Simulation summary

Ag2Ga2STe3 (space group C2), neutral S-on-Te antisite (site 1 of 2), 32-atom cell / r2SCAN / mean outward NN displacement Δr around the defect: -0.228 Å / displacement d$_{max}$ of the most displaced host atom: 0.293 Å
tetragonal Sc-Pd-Cu compound Sc$_{3}$Pd$_{2}$Cu (space group P4/mmm) / r2SCAN / mean atomic volume: 18 Å³/atom
Ca4Pd3AuAl4Ge4 (space group R3m) / r2SCAN / formation energy from the elements: -0.6 eV/atom
MoWVReTe8 (space group Cm) / r²SCAN+rVV10 / formation energy from the elements: -0.2 eV/atom